Compound  System  Method  Remark  Result
amorphous HfO2 with 6.7 OH·nm⁻² following the surface reaction O-H* + Ru(dmpd)2 → O-Ru(dmpd)* + Hdmpd  reaction Ru(dmpd)* + H2 → RuH(dmpd)* + H* (with that H on an atom that held the fragment), 1.19 nm² cell, gas at 10 Pa  transition-state theory on r²SCAN+rVV10  not checked against measurements; one patch of a glass that a learned potential made; the precursor's own reaction is doubtful  log10(A / s⁻¹) for the reaction from the adsorbed state at 250 °C 12.9; log k (base 10, k in s⁻¹) for the surface reaction from the adsorbed state at 250 °C 4.5
bare W(110)  reaction Hf(OtBu)4 → Hf(OtBu)3* + OtBu* (Hf(OtBu)4 = tetrakis(tert-butoxo)hafnium) at a full inhibitor layer of butanethiol (bound by BuSH → C4H9S* + ½ H2; 6.1 per nm²), 1.48 nm² cell, gas at 10 Pa  transition-state theory on r²SCAN+rVV10  not checked against measurements; a surface atom is drawn up, over an unknown barrier; from a constrained structure, not a true saddle; with estimated vibrations  log10(A / s⁻¹) for the reaction from the adsorbed state at 250 °C 9.8; log k (base 10, k in s⁻¹) for the surface reaction from the adsorbed state at 250 °C -86.2
bare Cu(111) slab  reaction [C4H11O3Si]* + HfCp(NMe2)3 → NMe2* + [C4H11O3Si]Hf(C5H5)(NMe2)2* (HfCp(NMe2)3 = (cyclopentadienyl)tris(dimethylamido)hafnium) at a full inhibitor layer of butyltrihydroxysilane (bound by Si(nBu)(OH)3 → SiC4H11O3* + ½ H2; 5.4 per nm²), 1.48 nm² cell, gas at 10 Pa  transition-state theory on r²SCAN+rVV10  not checked against measurements; a surface atom is drawn up, over an unknown barrier; an inhibitor lifts off the surface, over an unknown barrier; from a constrained structure, not a true saddle; the reference layer relaxed to a lower form; with estimated vibrations  log10(A / s⁻¹) for the reaction from the adsorbed state at 250 °C 12.7; log k (base 10, k in s⁻¹) for the surface reaction from the adsorbed state at 250 °C -29.0
bare Ru(0001) slab  reaction Hf(MeCp)2Me2 → C14H19Hf* + H* (by C-H scission; Hf(MeCp)2Me2 = dimethylbis(methylcyclopentadienyl)hafnium) at a full inhibitor layer of aniline (bound by aniline → C6H6N* + ½ H2; 1.9 per nm²), 1.57 nm² cell, gas at 10 Pa  transition-state theory on r²SCAN+rVV10  not checked against measurements; with estimated vibrations  log10(A / s⁻¹) for the reaction from the adsorbed state at 250 °C 11.2; log k (base 10, k in s⁻¹) for the surface reaction from the adsorbed state at 250 °C 11.6; log10 of the reverse rate constant in s⁻¹ at 250 °C 6.0; log10 of the reaction probability per impingement at T = 250 °C 0.0
amorphous SiO2 with 4.1 OH/nm²  reaction O-[C3H9Si]* + Mn(iPr-amd)2 → O-Mn(iPr-amd)* + [C3H9Si]iPr-amd (Mn(iPr-amd)2 = bis(N,N'-diisopropylacetamidinato)manganese) at a full inhibitor layer of (dimethylamino)trimethylsilane (bound by SiMe3(NMe2) + H* → SiC3H9* + C2H7N; 2.8 per nm²), 1.45 nm² cell, gas at 10 Pa  transition-state theory on r²SCAN+rVV10  not checked against measurements; a higher saddle may lie on the way; an unconfirmed saddle; one patch of a glass that a learned potential made; the slab has a lower form; with estimated vibrations  log10(A / s⁻¹) for the reaction from the adsorbed state at 250 °C 9.3; log k (base 10, k in s⁻¹) for the surface reaction from the adsorbed state at 250 °C -24.1
TiN (100), bare  reaction RuCpEt(CO)2 → Ru(C5H5)Et(CO)* + CO* (RuCpEt(CO)2 = dicarbonyl(cyclopentadienyl)(ethyl)ruthenium) at a full inhibitor layer of aniline (bound by aniline → C6H6N* + ½ H2; 4.5 per nm²), less one molecule per cell,, 1.78 nm² cell, gas at 10 Pa  transition-state theory on r²SCAN+rVV10  not checked against measurements; from a constrained structure, not a true saddle; with estimated vibrations  log10(A / s⁻¹) for the reaction from the adsorbed state at 250 °C 13.1; log k (base 10, k in s⁻¹) for the surface reaction from the adsorbed state at 250 °C -8.8
TiC (100), bare  reaction Ru(dmbd)(CO)3 → C9H9O3Ru* + H* (by C-H scission; Ru(dmbd)(CO)3 = tricarbonyl(2,3-dimethylbutadiene)ruthenium), 1.21 nm² cell, gas at 10 Pa  transition-state theory on r²SCAN+rVV10  this method missed its lab check on sticking probabilities; with estimated vibrations  log10(A / s⁻¹) for the reaction from the adsorbed state at 250 °C 14.2; log k (base 10, k in s⁻¹) for the surface reaction from the adsorbed state at 250 °C 0.8
amorphous MoO3 with an OH density of 4.1 nm⁻², as a model of native Mo oxide  reaction O-H* + Ru(PhEt)(Et-chd) → O-Ru(PhEt)(Et-chd·H)* (Ru(PhEt)(Et-chd) = (1-ethyl-1,4-cyclohexadiene)(ethylbenzene)ruthenium), 1.46 nm² cell, gas at 10 Pa  transition-state theory on r²SCAN+rVV10  this method missed its lab check on sticking probabilities; a lower path may exist; an upper limit; from a constrained structure, not a true saddle; one patch of a glass that a learned potential made; with estimated vibrations  log10(A / s⁻¹) for the reaction from the adsorbed state at 250 °C 12.6; log k (base 10, k in s⁻¹) for the surface reaction from the adsorbed state at 250 °C -7.0